DFT results

HSE06 run on N_O near the a-Al2O3/a-InGaZn4O7 interface, 0.0 Å from interface 1 in a-Al2O3, coordinated by 2 Al and 2 Zn (remark: one site in one model) finished: net spin moment (charge state +2) = 1 μB, length of the N atom's shortest bond, to O (charge state +2) = 1.361 Å, intrinsic atomic orbital (IAO) charge of the N atom (charge state +2) = -0.47 e, largest Hirshfeld spin of one atom, on N (charge state +2) = 0.66 μB
HSE06 run on SiO2 on Si(110), Si dangling bond (backed by three Si, a centre of the Pb family) with P in place of the Si near the interface, 0.8 Å into the Si from interface 2 (remark: one site in one model) finished: net spin moment (charge state 0) = 0.00 μB, length of the P atom's shortest bond, to Si (charge state 0) = 2.275 Å, intrinsic atomic orbital (IAO) charge of the P atom (charge state 0) = -0.29 e
HSE06 run on N_O substitutional defect near the Al2O3/GaN(0001) interface, depth 1.1 Å in a-Al2O3 from interface 2 with the N face (000-1) of GaN, site with 3 Al neighbours (remark: one site in one model) finished: net spin moment (charge state +1) = 0.00 μB, length of the N atom's shortest bond, to N (charge state +1) = 1.601 Å, intrinsic atomic orbital (IAO) charge of the N atom (charge state +1) = -0.73 e
HSE06 run on interstitial H in the near-interface region of the SiO2/GaN(1-100) system, 2.9 Å from interface 2 in a-SiO2, bonded to 1 O for q = +1 and to 2 Ga for q = -1 (remark: one site in one model) finished: net spin moment (charge state 0) = 1 μB, intrinsic atomic orbital (IAO) charge of the H atom (charge state 0) = 0.01 e, largest Hirshfeld spin of one atom, on H (charge state 0) = 0.88 μB